Calculated properties

hybrid DFT (HSE06) predicts that a neutral Pt vacancy (VPt) in tetragonal PtNb (space group P4/mmm, no. 123) (simulation box of 32 atoms) has an electronic density of states near the Fermi level (within about 0.4 eV) of 0.524 states/eV per atom.

HISS+SOC predicts that tetragonal Cd5S4Se (space group I-4, no. 82) has a theoretical energy band gap of 2.33 eV.

rev-vdW-DF2 predicts that monoclinic W3S5Te (space group Cm, no. 8) has an atomic volume of 19.4 A^3/atom.

hybrid DFT (HSE06) gives Ag replacing Ca (AgCa) in monoclinic La2CaSe4 (space group P2/m, no. 10) (1 out of 4) a theoretical largest Eg near the Fermi energy of 2.106 eV and a theoretical energy gap between occupied and unoccupied states of 0.000 eV.

DFT (r2SCAN) gives Al replacing Pb (AlPb) (6-fold site) in monoclinic lead sulfide (space group P2_1/m, no. 11) (1 out of 16) a lattice parameter along the a axis of 6.023 Å, a unit-cell edge length b of 4.115 Å, a cell parameter along the c axis of 9.864 Å, a doped-site bond distance d_avg, averaged over the 6 nearest neighbours of 2.627 Å and a change in average atomic volume of 0.783 %.

r2SCAN+SOC gives a (100)-oriented surface of tetragonal La2NBi (space group P4/nmm, no. 129) (slab thickness = 7.2 Å) (remark: doubtful: it includes the strain energy of another functional's geometry) a specific surface energy of 0.93 J/m^2.

DFT (r2SCAN) gives monoclinic Cu4NiCo (space group Cm, no. 8) a theoretical energy band gap of 0.00 eV.

DFT (PBEsol) predicts that rhombohedral Zn3Mg2STe4 (space group R3m, no. 160) has a lowest optical-branch frequency at the BZ center (negative for an imaginary mode) of 27.88 1/cm.

DFT (PBEsol) predicts that Ga substituting for Ti in B11 TiAu (space group P4/nmm) (1 in 16) has an electronic density of states near the Fermi level (within about 0.4 eV) of 0.631 states/eV per atom.

DFT (PBEsol) predicts that Cd replacing In (CdIn) (next to 2 As and 2 N) in orthorhombic Al2In2NAs3 (space group Amm2, no. 38) (25% Cd doping) has an electronic density of states near the Fermi level (within about 0.4 eV) of 0.279 states/eV per atom.

PET-OMat-S (machine-learned potential) gives rhombohedral Sc2GeS (space group R-3m, no. 166) a formation energy per atom of -1.34 eV atom⁻¹.

HSE12s predicts that a (100) film of K2CdSiTe4 (about 13 Å thick (on the ordered crystal's own axes)) has a theoretical Eg^dir of 2.052 eV.

hybrid DFT (HSE06) gives a (100)-oriented surface of tetragonal NiPtRhW (space group I-4m2, no. 119) (slab thickness = 5.7 Å) an electronic density of states near the Fermi level (within about 0.2 eV) of 0.614 states/eV per atom.

MS-B86bl gives V substituting for In in Nb3In (space group Pm-3n) (25% V) an electronic density of states near the Fermi level (within about 0.4 eV) of 1.051 states/eV per atom.

DFT (r2SCAN) predicts that a neutral Cs vacancy (VCs) in tetragonal Ni2CsF6 (space group I4_1/amd, no. 141) (simulation box of 36 atoms) has an average outward relaxation of the first-neighbor shell around the defect of 0.039 Å and a maximum host-atom displacement Δr_max of 0.189 Å.

PET-OMAD-S (machine-learned potential) gives a (10-10)-oriented surface of trigonal Pt2RuSc3 (space group P-3m1, no. 164) (slab thickness = 15.8 Å) a specific surface energy of 1.71 J/m^2.

EAM (force field) predicts that tetragonal Ni2Pt5Co2Fe (space group P4/mmm, no. 123) has an atomic volume of 12.8 A^3/atom.

BLYP gives CaPd7 (space group Fm-3m) an electronic density of states near the Fermi level (within about 0.4 eV) of 1.164 states/eV per atom.

DFT (r2SCAN) predicts that a neutral C antisite on the Si site (CSi) (site 1 of 7) in trigonal Ge3Si7C2 (space group P3m1, no. 156) (48-atom cell, μi = μi(pure element)) has an E_f of 0.98 eV.

hybrid DFT (HSE06) gives W replacing Nb (WNb) in cubic niobium monoxide (space group Pm-3m, no. 221) (4.17% W doping) an electronic density of states near the Fermi level (within about 0.4 eV) of 0.295 states/eV per atom.

hybrid DFT (HSE06) predicts that the (10-10) surface of Zr2NbCN2 (space group P-3m1) (11.1 Å film) has a work function φ of 3.35 eV.

r2SCAN+D3(BJ)-ATM gives a (001)-oriented surface of triclinic SnFrTe3 (space group P-1, no. 2) (slab thickness = 7.1 Å) a specific surface energy of 0.27 J/m^2.

DFT (r2SCAN) gives Rb2LiAs (space group Cmcm) (remark: doubtful: it includes the strain energy of another functional's geometry) a formation energy per atom of -0.57 eV atom⁻¹.

DFT (PBEsol) gives rhombohedral MnLi2TeO6 (space group R3, no. 146) a maximum spin magnetic moment on a single atom of 2.456 Bohr magnetons.